## Ni2GdO4 (I4_1/a), Fe on the Ni site, 1/8 substitution
DFT-HSE06 results
net spin magnetic moment per cell: 34 μ_B
max. atomic spin moment m_s: 6.943 μ_B

## Y5Sc4In4 (I4/m), (101) surface, 8.8 Å film
DFT-PBEsol results
work function φ: 3.3 eV

## Al3As2Sb (10-10) (P6_3mc), t_film = 10.7 Å
r²SCAN+rVV10 results
remark: doubtful: it includes the strain energy of another functional's geometry
surface formation energy: 0.7 J m-2

## CaMgP2Se6 (R3), sheet, 4 layers
rVV10 results
CBM effective mass: 0.49 m_0

## delafossite AgInO2 (R-3m), Al substituting for Ag, 1 in 16
DFT-PBEsol results
remark: doubtful
substitution energy: -1.8 eV

## GaCu8SiGe (Imm2)
MACE-MPA-0 (machine-learned potential) results
bulk modulus B: 116 GPa

## ruthenium monoboride (10-10) (P6_3/mmc), t_film = 7.4 Å
DFT-PBEsol results
D(E) averaged from about 0.2 eV below to about 0.2 eV above E_F: 0.501 states/eV per atom

## PdMg3 (11-20) (P6_3/mmc), t_film = 6.9 Å
DFT-r2SCAN results
mean nearest-neighbour distance: 2.660 Å
vertical distance between the film's topmost and bottommost nuclei: 4.965 Å
minimum distance between any two atoms: 2.534 Å

## Ga3PtBa (I4mm), neutral Ga monovacancy (4-fold site), 25-atom cell, chemical potentials of the pure elements
DFT (LDA) results
remark: doubtful: it includes the strain energy of another functional's geometry
formation energy: 1.6 eV

## AgRbC2 (P4/mmm)
DFT-r2SCAN results
computed widest gap in the density of states around E_F: 2.811 eV
computed highest occupied to lowest unoccupied eigenvalue gap: 2.811 eV

## AlGaPAs (Cm)
evGW0@PBEsol results
computed E_g: 2.0 eV

## Zn2Cd2Se3Te (Pm), As on the Se site (site 5 of 6), 1/12 substitution
DFT-r2SCAN results
cell parameter a: 7.277 Å
cell parameter along the b axis: 4.231 Å
c-axis length: 14.04 Å
⟨d⟩ from the doped site to its 4 NNs: 2.549 Å
lattice volume change on a per-atom basis: -0.383 %

## K2Cu3Ge5O14 (P-1), neutral O vacancy (site 6 of 7), 48-atom cell, from the pure elements
DFT-r2SCAN results
formation energy: 3.3 eV

## Sn2Ni4Ca (I4/mcm), Fe on the Ni site, 1/16 substitution
DFT-PBEsol results
remark: doubtful
substitution energy: 0.9 eV

## Mg2BaTeS2 (Immm)
DFT-r2SCAN results
V/N: 26 Å³ per atom

## SnZnAg2STe3 (P1)
DFT-r2SCAN results
cell parameter a: 8.723 Å
cell parameter along the b axis: 11.47 Å
c-axis length: 11.50 Å

## PtIrTi (P6_3/mmc)
HSE03+SOC results
D(E) averaged from about 0.2 eV below to about 0.2 eV above E_F: 0.499 states/eV per atom

## Al6Fe (Cmcm), Ge on the Al site (site 2 of 3), 1/24 substitution
r²SCAN+rVV10+SOC results
D(E) averaged from about 0.4 eV below to about 0.4 eV above E_F: 0.320 states/eV per atom

## NiPt2 (001) (I4/mmm), t_film = 5.5 Å
rVV10 results
magnetic moment per atom: 0.6 μB/atom

## Mn4CrW (F-43m), Cu on the Cr site, 1/4 substitution
DFT-r2SCAN results
remark: doubtful: the cell isn't fully relaxed
substitution energy: -0.7 eV

## Au5Ag2 (C2/c), (110) surface, 9.3 Å film
HISS results
work function φ: 4.9 eV

## Mg2ZnO3 (P42/mmc)
DFT-HSE06 results
computed widest gap in the density of states around E_F: 3.726 eV
computed highest occupied to lowest unoccupied eigenvalue gap: 3.726 eV

## InZnAg2 (I4/mmm)
HSE03 results
D(E) averaged from about 0.4 eV below to about 0.4 eV above E_F: 0.259 states/eV per atom

## CuZrHfSi4 (001) (Cmcm), t_film = 9.1 Å
HISS results
computed E_g: 0.0 eV